When the gas-phase abstraction Ni(EtCp)2 + H → Ni(cyclo[C(CH2CH2)CHCHCHCH])(EtCp) + H2 is calculated with transition-state theory with Eckart tunneling on r2SCAN-D4//ωB97X-D3(BJ) (remark: not checked against measurements; spin-contaminated; part of the path wasn't followed, so the barrier may be higher), the log10 of the high-pressure-limit rate constant (cm³ molecule⁻¹ s⁻¹) at 100 °C is -12.8, the log10 of the high-pressure-limit rate constant (cm³ molecule⁻¹ s⁻¹) at 200 °C is -12.5, the log10 of the high-pressure-limit rate constant (cm³ molecule⁻¹ s⁻¹) at 300 °C is -12.2 and the log10 of the high-pressure-limit rate constant (cm³ molecule⁻¹ s⁻¹) at 400 °C is -12.0.

We ran transition-state theory with Eckart tunneling on PBE0-D3(BJ)//ωB97X-D3(BJ) on the gas-phase reaction Hf(CH3)2Cp2 + Si(OH)2(OSiH3)2 → Hf(OSi(OH)(OSiH3)2)(CH3)2Cp + CpH (second reactant: a molecular model of a geminal silanol; surface modeled: silica) (remark: not checked against measurements; part of the path wasn't followed, so the barrier may be higher) and found that its log10 of the high-pressure-limit rate constant (cm³ molecule⁻¹ s⁻¹) at 100 °C is -23.8, its log10 of the high-pressure-limit rate constant (cm³ molecule⁻¹ s⁻¹) at 200 °C is -22.6, its log10 of the high-pressure-limit rate constant (cm³ molecule⁻¹ s⁻¹) at 300 °C is -21.7 and its log10 of the high-pressure-limit rate constant (cm³ molecule⁻¹ s⁻¹) at 400 °C is -21.0.